First-principles data

ordered TiFe₂Al₀.₅Ga₀.₅ (P4/mmm, no. 123), superlattice with 1/1 periodicity
functional: PET-OMat-S (machine-learned potential)
bulk modulus B_0: 149 GPa

Sr3CaCuAgSb2 (Pm), 2 + 2 superlattice
functional: MACE-MPA-0 (machine-learned potential)
atomic volume: 30.0 A^3/atom

W₄TaZrHf₂Si₄ (Amm2, no. 38), superlattice with 1/1 periodicity
functional: DFT-HSE06
enthalpy of formation: -0.41 eV per atom

rock salt PbSe (Fm-3m, no. 225)
functional: r2SCAN+rVV10
bulk modulus B_0: 54 GPa
observed: bulk modulus 47.7 GPa (cubic, from elastic constants)

zircon-type HfSiO₄
functional: DFT-PBEsol
hole conductivity effective mass (directional harmonic mean): 2.336 m_e

Pt₈CeLa (P4/mmm, no. 123), superlattice with 1/1 periodicity
functional: LAK
R(589 nm): 58.53 %
k at 589 nm: 3.663
real part of the complex refractive index at 193 nm: 1.292
k at 193 nm: 2.019

anti-Ruddlesden–Popper Ca₄As₂O (I4/mmm, no. 139)
functional: DFT-HSE06
computed electronic band gap: 1.96 eV

Pb3SnSeSTe2 (Cm), 1 + 1 superlattice
functional: DFT-r2SCAN
remark: doubtful
hole conductivity effective mass (directional harmonic mean): 0.170 m_e